Simulation summary

DFT-r2SCAN run on Y3Mg3IrZn2 (space group P-62m, No. 189) finished: closest Mg–Ir contact distance = 2.77 Å, closest Mg–Zn contact distance = 2.86 Å, closest Y–Ir contact distance = 2.92 Å
r2SCAN+rVV10 run on HfZrBi4 (space group I422, No. 97) finished: G-modulus = 39.5 GPa, E-modulus = 102 GPa, Poisson ratio = 0.30, mass density = 11.7 g cm⁻³, hydrostatic bulk modulus = 83.3 GPa, AU = 0.26
DFT-r2SCAN run on CaFe4Ga8 (space group I4/mmm, No. 139) finished: formation energy = -0.19 eV/atom
r2SCAN with spin–orbit coupling run on NaVTeO5 (space group P21/c, No. 14) finished: VB spin splitting = 0.00 meV, valence-band spin-splitting constant = 0.00 eV Å, conduction band spin-splitting energy = 0.00 meV, conduction-band spin-splitting constant α = 0.00 eV Å
DFT-r2SCAN run on TiVCo2 (space group P4/mmm) finished: K0 = 185 GPa
DFT-r2SCAN run on Mn2Rh3Sb (space group P-3m1, No. 164) finished: closest Mn–Rh contact distance = 2.64 Å, closest Rh–Sb contact distance = 2.69 Å
DFT-r2SCAN run on BaCu2GeS4 (space group P3121) finished: density of states effective mass for electrons = 0.29 m_e, effective density of states in the conduction band at room temperature = 4e+18 per cm³, splitting between the lowest and second-lowest conduction bands = 0.51 eV, mh* = 1.2 m_e, hole DOS mass mdh = 1.5 m_e, 300 K effective density of valence-band states NV = 4.7e+19 per cm³
r2SCAN+rVV10 run on K2B2Se7 (space group C2/c) finished: E_hull = 0.0 meV/atom, atomization energy per atom = 3.64 eV/atom, mass density = 3.82 g cm⁻³